formula  symmetry  system  functional  VBM depth below vacuum [eV]
R8 Ge  R-3  (11-20) surface, 7.4 Å film, hydrogen-capped  DFT (PBE)  4.6
GaSe  -  nanosheet, biaxial strain ε_∥ = +2%  DFT (PBE)  5.7